- beta-Si3N4 (P63/m), Ti on Si's site next to a vacancy of N, charge +3, on the N site with 3 Si at 1.73 Å: r2SCAN (remark: such values missed their lab check) initial-state N 1s binding-energy shift from the perfect crystal (mean over 3 atoms 1.9 Å from the defect's centre) 1.49 eV, initial-state N 1s binding-energy shift from the perfect crystal (one atom 3.1 Å from the defect's centre) 2.20 eV, initial-state N 1s binding-energy shift from the perfect crystal (mean over 2 atoms 3.2 Å from the defect's centre) 1.56 eV, initial-state N 1s binding-energy shift from the perfect crystal (one atom 3.3 Å from the defect's centre) 2.28 eV, initial-state N 1s binding-energy shift from the perfect crystal (one atom 3.6 Å from the defect's centre) 1.95 eV, initial-state N 1s binding-energy shift from the perfect crystal (mean over 2 atoms 4.1 Å from the defect's centre) 1.96 eV
- h-BN (P63/mmc), Si on B's site next to a vacancy of B, at the measured lattice, charge 0: r2SCAN (remark: such values missed their lab check) initial-state N 1s binding-energy shift from the perfect crystal (one atom 3.9 Å from the defect's centre) 0.01 eV
- wurtzite GaN (P63mc), F on N's site next to Sc on Ga's site, charge 0: r2SCAN (remark: such values missed their lab check) initial-state N 1s binding-energy shift from the perfect crystal (one atom 3.5 Å from the defect's centre, the higher in value of 2 sorts there) 0.00 eV, initial-state N 1s binding-energy shift from the perfect crystal (one atom 3.6 Å from the defect's centre) 0.29 eV, initial-state N 1s binding-energy shift from the perfect crystal (one atom 3.7 Å from the defect's centre) -0.33 eV
- sinoite (N₂OSi₂), phosphorus-phosphorus pair (P_Si–P_Si), defect charge of -2: r2SCAN (remark: such values missed their lab check) initial-state N 1s binding-energy shift from the perfect crystal (one atom 1.5 Å from the defect's centre) -2.51 eV, initial-state O 1s binding-energy shift from the perfect crystal (one atom 1.8 Å from the defect's centre) -1.76 eV, initial-state N 1s binding-energy shift from the perfect crystal (one atom 1.9 Å from the defect's centre) -1.74 eV, initial-state N 1s binding-energy shift from the perfect crystal (one atom 2.1 Å from the defect's centre) -3.79 eV, initial-state Si 2p binding-energy shift from the perfect crystal (one atom 2.5 Å from the defect's centre) -1.56 eV, initial-state Si 2p binding-energy shift from the perfect crystal (one atom 2.8 Å from the defect's centre) -1.56 eV
- AlN, silicon-yttrium pair (Si_Al–Y_Al), defect charge of +1: r2SCAN (remark: such values missed their lab check) initial-state N 1s binding-energy shift from the perfect crystal (one atom 3.3 Å from the defect's centre) 0.91 eV, initial-state N 1s binding-energy shift from the perfect crystal (one atom 3.6 Å from the defect's centre) -0.14 eV